Simulation summary

Li₂Mg₃Si₂ (R3m) (gap: own, wavelength: 589, thickness: 500) was studied in r2SCAN with independent particles and r2SCANh's gap, where absorption reaches 1 per μm (remark: by direct transitions alone, 1.00 eV above the indirect gap), where its photon energy at α = 1 × 10⁴ cm⁻¹ equals 1.57 eV.

hexagonal perovskite rubidium magnesium hydride (P6₃/mmc) was studied in r2SCAN with independent particles and HSE06's gap, where absorption reaches 1 per μm (remark: by direct transitions alone, 1.26 eV above the indirect gap), where its photon energy at α = 1 × 10⁴ cm⁻¹ equals 4.90 eV.

BiInO3 (Pna21) (gap: own, wavelength: 589, thickness: 500) was studied in r2SCAN with independent particles and r2SCANh's gap, where absorption reaches 1 per μm (remark: by direct transitions alone, 0.14 eV above the indirect gap), where its photon energy at α = 1 × 10⁴ cm⁻¹ equals 4.33 eV.

Within r2SCAN with independent particles and HSE06's gap, where absorption reaches 1 per μm, SnNb2O6 (C2/c) (gap: HSE06, wavelength: 589, thickness: 500) (remark: by direct transitions alone, 0.13 eV above the indirect gap) is found to have a photon energy at α = 1 × 10⁴ cm⁻¹ of 2.67 eV.

Within r2SCAN+U with independent particles and r2SCAN+U's gap, where absorption reaches 1 per μm, Cu₂VO₃(AsO₄) (Cc) is found to have a photon energy at α = 1 × 10⁴ cm⁻¹ of 2.42 eV.

Within r2SCAN with independent particles and HSE06's gap, where absorption reaches 1 per μm, Bi2O3 (Pccn) (remark: 0.57 eV above the gap) is found to have a photon energy at α = 1 × 10⁴ cm⁻¹ of 3.76 eV.

CsMgH3 (R-3m) was studied in r2SCAN with independent particles and HSE06's gap, where absorption reaches 1 per μm (remark: by direct transitions alone, 0.76 eV above the indirect gap), where its photon energy at α = 1 × 10⁴ cm⁻¹ equals 4.44 eV.

Within r2SCAN+U with independent particles and r2SCAN+U's gap, where absorption reaches 1 per μm, ZnCo₃Fe₈O₁₆ (P1) (remark: by direct transitions alone, 0.45 eV above the indirect gap) is found to have a photon energy at α = 1 × 10⁴ cm⁻¹ of 2.04 eV.

K2AgIrBr6 (P-3m1) was studied in r2SCAN+rVV10 with independent particles and HSE06's gap, where absorption reaches 1 per μm (remark: by direct transitions alone, 0.44 eV above the indirect gap), where its photon energy at α = 1 × 10⁴ cm⁻¹ equals 3.19 eV.

Within r2SCAN with independent particles and HSE06's gap, where absorption reaches 1 per μm, chalcopyrite lithium indium selenide (I-42d) is found to have a photon energy at α = 1 × 10⁴ cm⁻¹ of 2.78 eV.

Within r2SCAN with independent particles and HSE06's gap, where absorption reaches 1 per μm, SZO (Pnma) (gap: HSE06, wavelength: 589, thickness: 500) (remark: by direct transitions alone, 0.18 eV above the indirect gap) is found to have a photon energy at α = 1 × 10⁴ cm⁻¹ of 5.51 eV.

CaMnSnO4 (Imma) was studied in r2SCAN+U with independent particles and r2SCAN+U's gap, where absorption reaches 1 per μm (remark: 2.49 eV above the gap), where its photon energy at α = 1 × 10⁴ cm⁻¹ equals 3.56 eV.

Within r2SCAN+rVV10 with independent particles and HSE06's gap, where absorption reaches 1 per μm, Ag2HgSiSe2S2 (Pmn21) (remark: 0.43 eV above the gap) is found to have a photon energy at α = 1 × 10⁴ cm⁻¹ of 1.55 eV.

Within r2SCAN with independent particles and HSE06's gap, where absorption reaches 1 per μm, LuBiO₃ (R3c) (remark: by direct transitions alone, 0.22 eV above the indirect gap) is found to have a photon energy at α = 1 × 10⁴ cm⁻¹ of 4.64 eV.

Within r2SCAN with independent particles and HSE06's gap, where absorption reaches 1 per μm, molybdenum ditelluride (P6₃/mmc) (remark: by direct transitions alone, 0.59 eV above the indirect gap) is found to have a photon energy at α = 1 × 10⁴ cm⁻¹ of 1.48 eV.

Within r2SCAN+U with independent particles and r2SCAN+U's gap, where absorption reaches 1 per μm, AgFe₂Mo₃O₁₂ (P-1) is found to have a photon energy at α = 1 × 10⁴ cm⁻¹ of 0.81 eV.

Y₂VO₅ (C2/c) was studied in r2SCAN+U with independent particles and r2SCAN+U's gap, where absorption reaches 1 per μm (remark: 1.06 eV above the gap), where its photon energy at α = 1 × 10⁴ cm⁻¹ equals 2.23 eV.

Ba4Ag4Si2Te9 (Pbam) was studied in r2SCAN+rVV10 with independent particles and HSE06's gap, where absorption reaches 1 per μm (remark: by direct transitions alone, 0.66 eV above the indirect gap), where its photon energy at α = 1 × 10⁴ cm⁻¹ equals 1.63 eV.

Within r2SCAN with independent particles and HSE06's gap, where absorption reaches 1 per μm, Cu₂MgGeTe₃S (Cm) (remark: by direct transitions alone, 0.18 eV above the indirect gap) is found to have a photon energy at α = 1 × 10⁴ cm⁻¹ of 1.22 eV.

Cd2Zn2TeSe3 (C2) was studied in r2SCAN with independent particles and HSE06's gap, where absorption reaches 1 per μm, where its photon energy at α = 1 × 10⁴ cm⁻¹ equals 1.85 eV.

Within r2SCAN+rVV10 with independent particles and HSE06's gap, where absorption reaches 1 per μm, chalcopyrite CuAlS2 (I-42d) is found to have a photon energy at α = 1 × 10⁴ cm⁻¹ of 3.39 eV.

Ag₂CuTaTe₄ (P-42m) was studied in r2SCAN+rVV10 with independent particles and HSE06's gap, where absorption reaches 1 per μm (remark: by direct transitions alone, 0.62 eV above the indirect gap), where its photon energy at α = 1 × 10⁴ cm⁻¹ equals 2.37 eV.

Ca5Ga2As6 (Pbam) was studied in r2SCAN with independent particles and HSE06's gap, where absorption reaches 1 per μm (remark: 0.62 eV above the gap), where its photon energy at α = 1 × 10⁴ cm⁻¹ equals 1.33 eV.

ordered ZrSe₁.₅S₁.₅ (Pm) (gap: own, wavelength: 589, thickness: 500) was studied in r2SCAN+rVV10 with independent particles and r2SCAN+rVV10's gap, where absorption reaches 1 per μm (remark: by direct transitions alone, 0.51 eV above the indirect gap), where its photon energy at α = 1 × 10⁴ cm⁻¹ equals 1.38 eV.

CuMnO2 (C2/m) (gap: HSE06, wavelength: 589, thickness: 100) was studied in r2SCAN+U with independent particles and HSE06's gap, where absorption reaches 1 per μm (remark: by direct transitions alone, 0.44 eV above the indirect gap), where its photon energy at α = 1 × 10⁴ cm⁻¹ equals 2.47 eV.

Within r2SCAN with independent particles and G0W0's gap, where absorption reaches 1 per μm, rosiaite-type calcium metaantimonate (gap: G0W0, wavelength: 589, thickness: 500) (remark: by direct transitions alone, 0.36 eV above the indirect gap) is found to have a photon energy at α = 1 × 10⁴ cm⁻¹ of 6.11 eV.

Cu₃TaTe₂Se₂ (Cmm2) was studied in r2SCAN+rVV10 with independent particles and HSE06's gap, where absorption reaches 1 per μm (remark: by direct transitions alone, 0.70 eV above the indirect gap), where its photon energy at α = 1 × 10⁴ cm⁻¹ equals 2.52 eV.

Mg2HgZnS4 (I-42m) was studied in r2SCAN+rVV10 with independent particles and HSE06's gap, where absorption reaches 1 per μm, where its photon energy at α = 1 × 10⁴ cm⁻¹ equals 2.86 eV.

CuPt-ordered In₀.₅Ga₀.₅P (R3m) (gap: HSE06, wavelength: 589, thickness: 500) was studied in r2SCAN with independent particles and HSE06's gap, where absorption reaches 1 per μm, where its photon energy at α = 1 × 10⁴ cm⁻¹ equals 1.65 eV.

iron(II) oxide (C2/c) (gap: own, wavelength: 633, thickness: 200) was studied in r2SCAN+U with independent particles and r2SCAN+U's gap, where absorption reaches 1 per μm (remark: 1.23 eV above the gap), where its photon energy at α = 1 × 10⁴ cm⁻¹ equals 3.02 eV.

Sb₂TeSe₂ (R3m) was studied in r2SCAN with independent particles and HSE06's gap, where absorption reaches 1 per μm (remark: by direct transitions alone, 0.02 eV above the indirect gap), where its photon energy at α = 1 × 10⁴ cm⁻¹ equals 0.47 eV.

Within r2SCAN+rVV10 with independent particles and HSE06's gap, where absorption reaches 1 per μm, ordered CuBSe₀.₅S₁.₅ (C2) (gap: HSE06, wavelength: 589, thickness: 500) (remark: 0.67 eV above the gap) is found to have a photon energy at α = 1 × 10⁴ cm⁻¹ of 3.21 eV.